Task: estimate the PBEsol result for Ag₄In in I4/m, #87.
Answer: formation enthalpy -0.06 eV/atom

Q: What does HSEsol give for MgBePH in P3m1, #156?
A: The softest optical mode frequency at q = 0 (negative if unstable) is 172.9 cm⁻¹.

Q: What does PBEsol give for CuZn₂Al in I4̄m2, #119?
A: The V/N is 13.6 Å3/atom.

Task: estimate the optB86b-vdW result for ordered Zn₀.₂Hg₀.₈S₀.₂Te₀.₈ in Imm2, #44 (remark: doubtful: it includes the strain energy of another functional's geometry).
Answer: formation enthalpy -0.15 eV/atom

Q: What does HSE06 give for ScMnPt₂ in I4/mmm, #139 (in the unit cell of TiMnPt₂)?
A: The DOS near E_F (about ±0.2 eV) is 0.250 states/eV per atom, the spin polarization near the Fermi level is -13.35 % and the highest spin magnetic moment among all atomic sites is 4.341 Bohr magnetons.

Q: What does PBEsol give for LuO₂ in P1̄, #2 (remark: without LO-TO splitting)?
A: The highest Γ-point phonon frequency is 963 cm⁻¹.

Task: estimate the PBEsol result for ordered Sn₀.₂₅Ge₀.₇₅ in P3m1, #156.
Answer: DOS near E_F (about ±0.2 eV) 0.099 states/eV per atom

Q: What does PBEsol give for MgZn5S2Te4 in Cm?
A: The CBM effective mass is 0.12 m₀.

Q: What does HSE06 give for Ca₆ZrS₈ in Fm3̄m, #225?
A: The unit cell dimension a is 11.32 Å, the crystallographic density D_x is 2.696 g/cc and the avg. NN distance r_NN is 2.718 Å.

Task: estimate the r2SCAN+D3(BJ) result for MgTiSiO₅ in Cc, #9.
Answer: static dielectric constant 48.8

Q: What does DD-RSH-CAM give for laughing gas in Pnma, #62 (at a pressure of 1 GPa)?
A: The computed min. direct gap is 11.16 eV.

Q: What does PBEsol give for CsVTeSe₂ in P1̄, #2?
A: The θ_D^el is 120.1 K.

Task: estimate the PBEsol result for InGa6As7 in R3m.
Answer: V/N 23.4 Å3/atom

Q: What does PBEsol+DMFT give for TiAlGe in P6̄2m, #189 (in the unit cell of ScAlGe)?
A: The maximum long-time d-shell magnetic moment in the paramagnetic phase is 0.343 Bohr magnetons, the max. instantaneous d moment is 1.704 Bohr magnetons and the mass enhancement factor is 1.274.

Task: estimate the r2SCAN result for TiAgIn in P6₃/mmc, #194 (remark: doubtful: a missing or small moment may come from starting with too little spin, or none).
Answer: intraband plasma frequency ω_p (isotropic average) 3.965 eV, intraband plasma frequency ω_p (E ∥ ab) 2.532 eV and intraband plasma energy for polarisation parallel to the c axis 5.860 eV

Task: estimate the PET-OMat-S (machine-learned potential) result for Heusler-type trimanganese silicide (-1.2% [001] uniaxial strain) (remark: without LO-TO splitting).
Answer: highest Γ-point phonon frequency 358 cm⁻¹